First-principles data

According to RPBE ΔSCF on r2SCAN+rVV10 geometries, a C atom (in C6H18N3Sn; bonded to 3 H and N; one of 6 alike) of reacted Sn(NMe2)4 (split into C6H18N3Sn (on Ni and Si) and C2H6N (on Si)) on pristine NiSi(010) in the Pnma setting with b as the smallest lattice parameter (θ = 0.44 nm⁻²) (remark: not checked against measurements; the thin slab distorts; the surface is metastable, as it has a lower form; other products may be lower) has a core-level C 1s binding-energy shift (relative to C bonded to 3 H and N in gaseous Sn(NMe2)4, after adding the adsorbate-free surface's work function) of -0.75 eV.
At the PBEsol ΔSCF on r2SCAN+rVV10 geometries level, a C atom (in C2H6In; bonded to 3 H and In; one of 2 alike) of reacted InMe3 (split into C2H6In (on O) and CH3 (on Ge)) on OH/H-terminated Ge(100)-(2×1) (one of each per dimer, all OH on the same side of the dimer row) (θ = 0.78 nm⁻²) (remark: not checked against measurements; other products may be lower) shows a core-level C 1s binding-energy shift (relative to C bonded to 3 H and In in gaseous InMe3) of -0.93 eV.
At the r2SCAN ΔSCF on r2SCAN+rVV10 geometries level, a C atom (bonded to 3 H and C; one of 2 alike) of intact adsorbed iPrOH on bare Si₀.₅Ge₀.₅(100) slab with surface dimers buckled in a p(2 × 2) pattern (θ = 0.82 nm⁻²) (remark: not checked against measurements; one random arrangement of the alloy) shows a core-level C 1s binding-energy shift (relative to C bonded to 3 H and C in gaseous iPrOH, a mean over 2 such atoms) of -0.47 eV, an initial-state part of the C 1s shift (relative to C bonded to 3 H and C in gaseous iPrOH, a mean over 2 such atoms) of 1.30 eV and a final-state (screening) part of the C 1s shift (relative to C bonded to 3 H and C in gaseous iPrOH, a mean over 2 such atoms) of -1.77 eV.
At the PBEsol ΔSCF on r2SCAN+rVV10 geometries level, a C atom (bonded to 3 H and N; one of 8 alike) of intact adsorbed Zr(NMe2)4 on Ru(0001), with a full layer of H in fcc hollows (coverage 0.99 per nm²) (remark: not checked against measurements; partly dissociated, with a bond stretched by over 18%; a bond of the surface opens) shows a core-level C 1s binding-energy shift (relative to C bonded to 3 H and N in gaseous Zr(NMe2)4, a mean over 8 such atoms, after adding the adsorbate-free surface's work function) of -0.60 eV.